crystal & symmetry & functional & average volume per atom [A^3/atom] \\
\hline
Sr2PtTeO6 & C2/m & r2SCAN meta-GGA & 13.9 \\
CuAu$_{14}$Ga & Amm2 & r2SCAN meta-GGA & 17.1 \\
Ba$_{2}$Ca$_{2}$Ga$_{3}$ & C2/m & r2SCAN meta-GGA & 33.9 \\
CdZnF4 & I41/a & r2SCAN meta-GGA & 12.3 \\
NiTeSe & P3m1 & r²SCAN+rVV10 & 20.1 \\
KPu$_{2}$F$_{11}$ & Ibam & r²SCAN+U & 19.6 \\
HfVCo & Amm2 & r2SCAN meta-GGA & 14.6 \\
C13H19NO3 & P-1 & r²SCAN+rVV10 & 7.8 \\